DFT results

Q: What does r²SCAN+rVV10 give for CrNiO4 (Cmcm)?
A: The compression modulus is 92 GPa.

Task: estimate the RPBE result for a (0001)-oriented surface of Cu3Ni9O (P-31m) (slab: large).
Answer: RPBE adsorption energy of O 0.23 eV, RPBE-calculated adsorption energy E_ads for OH 0.00 eV and RPBE-calculated ΔE_ads(O) − ΔE_ads(OH) 0.23 eV

Q: What does DFT-HSE06 give for Ba5(BO3)3Br (P21)?
A: The calculated Eg^dir is 5.19 eV.

Task: estimate the DFT-HSE06 result for Ba4HfN4 (P-1).
Answer: calculated Eg^dir 1.84 eV and calculated SOC-corrected band gap 1.82 eV

Q: What does DFT-r2SCAN give for a (101)-oriented surface of CoN (P42/mnm)?
A: The work function is 4.81 eV.

Q: What does DFT-r2SCAN give for Ba3NaSiS3 (I-43m)?
A: The shear modulus μ is 20 GPa and the elastic modulus is 50 GPa.

Task: estimate the r²SCAN+rVV10 result for Ta6Ba7O21 (R-3m).
Answer: ΔEf -3.34 eV per atom

Task: estimate the r²SCAN+rVV10 result for Y2Ca2Se5 (P-3m1) (element: Se).
Answer: energy to create one selenium vacancy on a crystal facet 4.37 eV

Q: What does DFT-r2SCAN give for Ni3Ge2Si (P21/c)?
A: The decomposition energy ΔEd (compound minus competing phases) is 21 meV per atom and the cohesion energy is 4.73 eV per atom.

Task: estimate the DFT-r2SCAN result for Al3Be3Dy4As9 (P-3m1).
Answer: crystallographic density Dx 5.72 g/cm3 and decomposition energy ΔEd (compound minus competing phases) 147 meV per atom

Q: What does DFT-PBEsol give for Cu3S2 (R3m)?
A: The compression modulus is 102 GPa.

Task: estimate the r²SCAN+rVV10 result for GeP3 (R-3m).
Answer: compression modulus 57 GPa

Task: estimate the DFT-r2SCAN result for Nb5ZrC6 (C2/m).
Answer: magnetic moment per atom 0.00 μ_B/atom

Q: What does DFT-HSE06 give for BiCdO2Cl (P4mm)?
A: The calculated energy gap is 2.96 eV.

Q: What does DFT-r2SCAN give for CaUO4 (R-3m)?
A: The calculated energy gap is 2.51 eV.

Q: What does DFT-r2SCAN give for Ta6InCs5F36 (P1)?
A: The calculated energy gap is 4.74 eV.